Calculated properties

Task: estimate the PBE0-D3(BJ) on r2SCAN+rVV10 geometries result for the reaction Zr-O + H2 → Zr-H + H-O of one molecule with one Zr-O bond in amorphous-phase Zr2Al2O7 (site-averaged over 3 representative bonds) (remark: barely checked against measurements; a learned potential made the glass; probably about 0.2 eV too low, to judge by coupled cluster on molecules; the search is unsure in glasses with a metal; at some sites the attacked bond doesn't fully break; at some sites a higher saddle may lie on the way).
Answer: transition-state energy (relative to the free gas and the empty glass) 2.21 eV

Q: What does r2SCAN+rVV10 on r2SCAN geometries give for cleavage along the (01-12) plane of SiO2 (space group P3121) (α-quartz, cut through a 0.23 Å interplanar gap, terminations O and Si) (remark: not checked against measurements; a lower magnetic state may have been missed; may depend on the slab's thickness; the indices depend on the axes' setting, which may be turned 180° about c from the usual one)?
A: The rigid work of separation (both faces together, unrelaxed) is 7.18 J/m².

Task: estimate the optB86b-vdW on r2SCAN geometries result for Ta in solid solution in MoP (space group P-6m2) (chemical potentials bounded by the elemental phases or spontaneous vacancy formation, competing compounds not considered) (remark: the same calculation in r2SCAN missed its lab check; this route is in doubt).
Answer: equilibrium activation energy of diffusion by Mo vacancies, from its most stable site (Mo-rich) 6.25 eV and equilibrium activation energy of diffusion by Mo vacancies, from its most stable site (P-rich) 4.88 eV

Task: estimate the r2SCAN+rVV10 result for a C atom (in C8H24N4Ta; bonded to 3 H and N; one of 8 alike) of the adsorbed product of the step O-H* + Ta(NMe2)5 → O-Ta(NMe2)4* + HNMe2 on hydroxyl-covered monoclinic ZrO2(001) with a bridging OH density of 7.5 × 10¹⁴ cm⁻² (at a coverage of 0.93/nm²) (remark: the product may have lower forms).
Answer: shortest bond length C-H 1.08 Å, longest bond length C-H 1.10 Å, bond length C-N 1.45 Å and height above the adsorbate-free surface's top heavy atom 2.4 Å

Task: estimate the HSE06 on r2SCAN+rVV10 geometries result for an anatase-type TiO2–GeO2 superlattice with (001) stacking (periodic 2/1 stack of cation planes, vanishing stress tensor, sp. gr. C2/c) (remark: not checked against measurements).
Answer: theoretical band gap 3.82 eV

Task: estimate the r2SCAN+rVV10 result for the etch step (*N)2(*NH)SiCl + H2O(g) → (*N)(*NH)SiCl(OH) + *NH (H2O breaking the Si-N back bond (to *N)) on Cl/NH-terminated β-Si3N4(0001) (6.0 Cl/nm², 6.0 NH/nm²) (A_cell = 1.50 nm²).
Answer: zero-point correction to the activation barrier (from the adsorbed state) -0.03 eV, zero-point correction to the transition-state energy (relative to the separated reactants) 0.00 eV, zero-point correction to the adsorption energy before reaction 0.03 eV and zero-point correction to the reaction energy (from the separated reactants to the product) 0.10 eV

Task: estimate the rev-vdW-DF2 result for the band of the symmetric Mo-C stretch of CH2 bonded to C and three Mo (mixed with the skeletal bend at CH2 bonded to C and three Mo; skeletal bend at Mo bonded to C and 10 Mo; one mode per cell) at the reacting site before the step Et* + H* → C2H6 (earlier: C2H6 dissociates at a bond to H) on bare Mo(110) (1.1 nm² cell).
Answer: mean length of the stretching bonds 2.291 Å

Task: estimate the HSE06 result for interstitial H near the interface of HfO2 on Ge(001) (3.9 Å into the Ge from interface 1, the upper (001) face of Ge against HfO2, bonded to 1 Ge at charge +1, bonded to 1 Ge at charge -1) (remark: one site in one model; one charge is only metastable; includes a wider rearrangement of the stack; not converged with the cell's size; its depth differs with its charge; this method missed its lab check; includes rebonding).
Answer: mass-weighted displacement ΔQ between the charge states (+1/-1) 34.0 amu^½ Å

Task: estimate the DD-PBE0 on HSE06 geometries result for W_i in GaAs (charge +1, spin 1/2, about C3v symmetry, nucleus: Ga with 4 As at 2.44 to 2.46 Å, 4.73 Å from the atom with the most spin, mean of 3 alike).
Answer: net spin on the atom (in its Voronoi cell) 0.005 electrons

Q: What does LAK on r2SCAN geometries give for an O atom (bonded to 3 In and 1 Zn; 2.99 Å from the defect) at interstitial H (charge -1; as H on metal; nearest metals In at 1.8 Å, Zn at 1.9 Å, Ga at 2.7 Å, Zn at 2.8 Å and In at 3.6 Å) in amorphous In-Ga-Zn-O (In:Ga:Zn = 2:1:2) (remark: such values missed their lab check; a learned potential made the glass; usually not the lowest form at this charge; includes a lasting rearrangement of the glass)?
A: The quadrupole coupling C_Q of ¹⁷O is 4.07 MHz.

Q: What does LAK on r2SCAN geometries give for an In atom (bonded to 5 O; to 6 O without the defect; 2.62 Å from the defect) at an O vacancy (charge 0; the missing O was bonded to 1 In and 2 Ga; nearest metals Ga at 1.1 Å, Ga at 1.7 Å, In at 2.6 Å, In at 3.0 Å and Zn at 3.3 Å) in amorphous In-Ga-Zn-O (In:Ga:Zn = 2:1:1) (remark: such values missed their lab check, which had only other elements; a learned potential made the glass)?
A: The quadrupole coupling C_Q of ¹¹⁵In is -275 MHz.

Task: estimate the PBEsol + Landauer transport result for substitutional Mn on the Ru site at the Σ5(210)[001] symmetric tilt grain boundary of CsCl-type RuAl (0.84 solutes per nm² of boundary) (remark: the same calculation in r2SCAN missed its lab check on pure metals' clean boundaries; what a magnetic solute adds depends strongly on the functional; may not be converged).
Answer: specific resistance of one spin channel alone (spin up) 3.69 fΩ m² and specific resistance of one spin channel alone (spin down) 3.74 fΩ m²

Task: estimate the HSE06 result for Ag_Al in Al8SbAs7 (space group F-43m) (ordered alloy, 16e Wyckoff site, 4-fold As coordination, average bond length 2.48 Å, chemical potentials of the pure elements) (remark: not checked against measurements).
Answer: formation energy with Fermi level in mid gap 2.66 eV, most stable charge with Fermi level in mid gap -1 e, formation energy with Fermi level at valence band top (charge 0) 3.12 eV, formation energy with Fermi level at valence band top (charge -1) 3.49 eV and formation energy with Fermi level at valence band top (charge -2) 4.42 eV

Q: What does r2SCAN-D4//ωB97X-D3(BJ) give for the gas-phase reaction of RhCl3 with H2S giving the oxidative-addition product RhH(SH)Cl3 (remark: the same calculation in ωB97M-V missed its lab check on activation energies; a ground state's spin is unsure)?
A: The activation enthalpy at 298 K (from separated reactants, singlet path) is -20.3 kJ/mol.

Task: estimate the r2SCAN+rVV10 on rescaled rev-vdW-DF2 geometries result for subsurface F interstitial at the Al-terminated Al3Ti(110) surface (4 F adatoms per cell (5.7 nm⁻²), the most weakly bound one moved to its preferred subsurface site no deeper than 2.15 Å while the rest remain adsorbed) (remark: the same calculation in rev-vdW-DF2 missed its lab check on pure metals).
Answer: energy relative to F on the surface 1.81 eV

Q: What does r2SCAN on HSE06 geometries give for S on O's site next to interstitial Cu in monoclinic HfO2 (space group P21/c) (charge 0, spin 1/2, on the O site with 3 Hf at a mean 2.08 Å, about C1 symmetry, nucleus: O with 4 Hf at 2.14 to 2.28 Å, 3.01 Å from the atom with the most spin) (remark: this charge is never the stable one; in a test radical the isotropic part was over 25% off the all-electron value)?
A: The isotropic ¹⁷O hyperfine coupling a is -18.1 MHz and the axial ¹⁷O hyperfine coupling b (A∥ = a + 2b) is -7.25 MHz.

Q: What does optB88-vdW//rev-vdW-DF2 give for the reaction CCO* → C2* + O* on Al/Cu-terminated η2-CuAl(001) (axes b < c < a) (remark: the same calculation in rev-vdW-DF2 missed its lab check; the surface itself rearranges)?
A: The activation barrier from the adsorbed reactant is 0.73 eV.

Task: estimate the HISS result for Sn_La in hexagonal La2O3 (total magnetic moment 1 μB for q = -2 and 0 μB for q = -3) (remark: one charge is never the lowest (negative U); the same atoms are lower as another defect; this method missed its lab check).
Answer: transition level above valence band (-2/-3) 4.82 eV and transition level below conduction band (-2/-3) 1.07 eV

Q: What does r2SCAN+rVV10 give for a free-standing (0001) film of 7 cation layers cut from α (corundum, R-3c) Al2O3 (indexed on a 4.8 × 4.8 × 13.0 Å cell, 2×2 cell, bare, doped with 2 N for O and 1 O vacancy per 78 Å² cell, dopants in the middle layers) (remark: not checked against measurements)?
A: The mean change on doping in the bond vectors of cation layer 1 (counted from the surface, mean of both faces) is 0.01 Å, the mean change on doping in the bond vectors of cation layer 2 (counted from the surface, mean of both faces) is 0.03 Å, the mean change on doping in the bond vectors of cation layer 3 (counted from the surface, mean of both faces) is 0.11 Å and the mean change on doping in the bond vectors of cation layer 4 (counted from the surface, mean of both faces) is 0.20 Å.

Task: estimate the ωB97X-D3(BJ) result for the transition state of the gas-phase protolysis InCp + HI → InI + CpH (singlet PES).
Answer: magnitude of the imaginary frequency 883 cm-1 and total Hirshfeld charge on the first reactant's atoms 0.11 e

Q: What does harmonic transition-state theory on RPBE//rev-vdW-DF2 give for the surface reaction CH2CH(a) → CH2(a) + CH(a) on (Sc,Si)-terminated ScSi(010) in the c < a < b axis convention?
A: The log10 of the forward rate constant in s⁻¹ (200 °C) is -6.9, the log10 of the forward rate constant in s⁻¹ (300 °C) is -3.5, the log10 of the forward rate constant in s⁻¹ (400 °C) is -1.0 and the log10 of the backward rate constant in s⁻¹ (300 °C, per site at unit coverages) is 1.8.

Task: estimate the r2SCAN result for an O atom (bonded to 1 Ga and 2 Zn; 2.50 Å from the defect) at an O vacancy (charge 0; the missing O was bonded to 2 Ga and 1 Zn; nearest metals Ga at 1.2 Å, Ga at 1.6 Å, Zn at 2.1 Å, Zn at 2.8 Å and Ga at 3.2 Å) in amorphous Ga-Zn mixed oxide with a molar Ga-to-Zn ratio of 1:1 (remark: such values missed their lab check; a learned potential made the glass; the sign means little, as η is near 1).
Answer: quadrupole coupling C_Q of ¹⁷O 4.29 MHz and field-gradient asymmetry η 0.92

Q: What does HSE06 on r2SCAN+rVV10 geometries give for a CuInP2S6-type monolayer of CuBiP2S6 (polarization up, relaxed from polar initial positions) (remark: not checked against measurements)?
A: The theoretical band gap is 2.93 eV.

Q: What does HSE06 give for Re on Al's site in wurtzite AlN (space group P63mc) (net spin 5 μB at charge -1 and 4 μB at charge -2, in a metastable form at charge -2)?
A: The transition level above valence band (-1/-2) is 5.14 eV and the transition level below conduction band (-1/-2) is 0.46 eV.